Calculated properties

We ran rev-vdW-DF2 on r2SCAN+rVV10 geometries on one Cr atom on free-standing monolayer 1H-WS2 with two neighbouring empty S columns (remark: the same calculation in r2SCAN+rVV10 missed its lab check) and found that its transition-state energy of through-layer migration, adatom on the pristine layer as reference is -0.03 eV.